Simulation summary

Formula	Space group	Case	Theory	Remark	Result
4H-SiC	-	interstitial As atom (As_{i}), 4H polytype, neutral, 1 unpaired electron, 1e20 defects/cm³, averaged over directions	HSE06 (partly with r2SCAN force constants) + T-matrix and Boltzmann transport	the same calculation in r2SCAN missed its lab check; leaves out scattering by the defect's spin or reorientation; from a small supercell, whose images affect the defect strongly	lattice thermal conductivity at 300 K (free paths limited by boundaries to 20 nm) 21.6 W/(m K); lattice thermal conductivity at 300 K (free paths limited by boundaries to 100 nm) 40.1 W/(m K); lattice thermal conductivity at 300 K (free paths limited by boundaries to 1000 nm) 64.4 W/(m K)
zinc indium gallium oxide (ZnInGaO4)	#160	Sn-on-Zn substitution (SnZn), ordered model, charge +2, no free-carrier scattering, 1e20 defects/cm³	PBEsol (partly with r2SCAN force constants) + T-matrix and Boltzmann transport	the same calculation in r2SCAN missed its lab check on dopants that give free carriers; the defect's scattering is probably a little low; the real, disordered material conducts heat much less well	lattice thermal conductivity at 300 K (along c) 15.3 W/(m K)